{"formula": "Mn2SnBi2", "sg": "Ibam, No. 72", "xc": "r²SCAN", "maximum local moment m_max [μ_B]": 4.00, "magnetisation μ_0M [T]": 0.70, "Fermi-level spin polarization magnitude [%]": 26, "magnetic energy difference ΔE = E_other − E_FM (lowest-energy other order) [meV per magnetic atom]": 46.8}
{"formula": "NaVCl3", "sg": "Pnma, No. 62", "xc": "r²SCAN+U", "maximum local moment m_max [μ_B]": 2.51, "magnetisation μ_0M [T]": 0.00, "magnetic energy difference ΔE = E_other − E_FM (lowest-energy other order) [meV per magnetic atom]": -1}
{"formula": "NaAg2MoF6", "sg": "Fm-3m, No. 225", "xc": "r²SCAN+U", "remark": "the magnetic order is undecided", "maximum local moment m_max [μ_B]": 1.71, "magnetisation μ_0M [T]": 0.24, "magnetic energy difference ΔE = E_other − E_FM (lowest-energy other order) [meV per magnetic atom]": 0.0}
{"formula": "CeMoO3", "sg": "R3c, No. 161", "xc": "r²SCAN+U", "maximum local moment m_max [μ_B]": 1.66, "magnetisation μ_0M [T]": 0.00, "magnetic energy difference ΔE = E_other − E_FM (lowest-energy other order) [meV per magnetic atom]": -48}